First-principles data

Na3CrO4 in I-42m, tetragonal, (100) facet, 10.0 Å thick film | DFT (PBEsol) | net magnetization 0.1 μ_B/atom
Na2AgCl3 in Immm, orthorhombic, (001) facet, 11.7 Å thick film | mBEEF | E_vac − E_CBM 2.3 eV
NbW2Al in Immm | HSE06 hybrid DFT | calculated E_gap 0.0 eV
Mg3RhCu2 in P4/mmm, (110) surface, 6.6 Å film | HISS (remark: doubtful) | electron work function 4.0 eV
Pt4CuGa in C2/m, (110) surface, 10.8 Å film | mBEEF | electron work function 5.0 eV
Ti2Ni in Fd-3m, cubic, Ni-site Ge, sublattice concentration 1/8 | r2SCAN meta-GGA | a 11.29 Å | average of the 12 shortest interatomic distances from the doping site 2.734 Å | per-atom volume change ΔV/V_0 1.174 %
MoTe2 in P-6m2, hexagonal, two-dimensional (2D) nanosheet, 1L nanosheet | LAK | ionisation energy 4.9 eV; vs experiment: MoTe2 (P63/mmc): ionisation energy = 4.9 eV ((0001) face, photoemission)
ScZrTe in P4/nmm, tetragonal | DFT-LDA | density of states N(E) averaged over approximately E_F ± 0.2 eV 0.713 states/eV per atom
InGa6P2As5 in Imm2, neutral Cu interstitial, 28-atom cell, from the pure elements | AM05 (remark: doubtful: it includes the strain energy of another functional's geometry) | defect formation energy 2.1 eV
CaCoGa4 in Cmcm, Ge substituting for Ga (4-fold site), 3.12% Ge | HSE12s | density of states N(E) averaged over approximately E_F ± 0.4 eV 0.371 states/eV per atom
double perovskite Ba2YMoO6, (110) facet, 5.9 Å thick film | HSE06 hybrid DFT (remark: doubtful: it includes the strain energy of another functional's geometry) | surface energy per unit area 1.1 J/m²
RaAs2O6 in P-31m, trigonal, (10-11) facet, 10.4 Å thick film | HISS+SOC | ionisation energy 8.4 eV
Y2MnSnO6 in R3 | DFT (PBEsol) | maximum spin magnetic moment on a single atom 3.969 μ_B
MgGeP2 in I-42d, Nb substituting for Ge, 1 in 8 | DFT-LDA (remark: doubtful: it includes the strain energy of another functional's geometry) | substitutional energy 0.5 eV
NaLiMnI4 in I-4, tetragonal | r2SCAN+rVV10 | reciprocal of the direction-averaged inverse hole effective mass 1.220 m₀ | maximum spin magnetic moment on a single atom 4.548 μ_B
Sr2CaWN4 in Pmn21, neutral Ca-on-W antisite, 32-atom cell, from the pure elements | HSE06 hybrid DFT | defect formation energy 8.7 eV
Zr4IrRh2Co in Pm, monoclinic | r2SCAN+rVV10 | density of states N(E) averaged over approximately E_F ± 0.4 eV 0.608 states/eV per atom | energy of mixing ΔE_mix (reference states: Zr4Rh3Co and Zr4Ir3Co, both in space group Pm) -5.481 meV atom⁻¹
Ni2CuAl2 in R3m, rhombohedral, neutral Al monovacancy (next to 6 Al, 3 Cu and 3 Ni), 35-atom supercell | BEEF-vdW | density of states N(E) averaged over approximately E_F ± 0.4 eV 0.579 states/eV per atom
Cd2TaNbO7 in Cm, monoclinic | DFT (PBEsol) | mean atomic volume 15 Å³/atom
MgMnO2 in C2/m, neutral Mg vacancy, 32-atom cell | DD-RSH-CAM (remark: doubtful) | calculated width of the largest electronic gap close to E_F 3.640 eV
MgCu2O3 in Pmmn, orthorhombic | HSE06 hybrid DFT | density of states N(E) averaged over approximately E_F ± 0.4 eV 0.227 states/eV per atom
VCoSi in P-62m, hexagonal, neutral vanadium on the Co site, 27-atom supercell | r2SCAN meta-GGA (remark: doubtful) | density of states N(E) averaged over approximately E_F ± 0.4 eV 0.673 states/eV per atom | spin polarisation of the electronic states near the Fermi level 24.42 % | total spin magnetic moment of the cell 11.51 μ_B | maximum spin magnetic moment on a single atom 1.132 μ_B
In6Al5GeP10Sb2 in Cm, close pair | DFT-LDA | density of states N(E) averaged over approximately E_F ± 0.4 eV 0.131 states/eV per atom
LaIrIn4 in Pmma, orthorhombic, (001) facet, 7.4 Å thick film | HSE06 hybrid DFT | density of states N(E) averaged over approximately E_F ± 0.2 eV 0.546 states/eV per atom